Computed values

crystal; space group; system; functional; remark; γ_surf [J/m2]
Fe11Co2Rh3(110) surface; No. 221; -; DFT-r2SCAN; -; 2.47
CsKCu4F12(112) surface; No. 119; -; DFT-r2SCAN; -; 0.52
BiFeMoSbO7; Cc; (110) surface; r2SCAN+rVV10; -; 0.71
BiSnTe3(0001) surface; No. 162; -; r2SCAN+rVV10; -; 0.14
MnGe; P213; (110) surface; DFT-PBEsol; -; 1.61
BeV2O6(011) surface; No. 3; -; DFT-r2SCAN; -; 0.52
Cs8CrO5(N3)3F(-111) surface; No. 1; non-spin-polarized; r2SCAN+rVV10; perhaps lowered by a distortion; 0.25
Ba2CaIrO6(110) surface; No. 225; -; DFT-r2SCAN; -; 1.14
Sn2ClF3(211) surface; No. 198; -; DFT-r2SCAN; -; 0.27
CaPd6TiSe2S6(01-12) surface; No. 148; -; DFT-r2SCAN; perhaps lowered by a distortion; 0.63
Fe5PdGa6(001) surface; No. 71; -; DFT-r2SCAN; -; 1.34
KNbMoO6(210) surface; No. 100; -; r2SCAN+rVV10; -; 0.92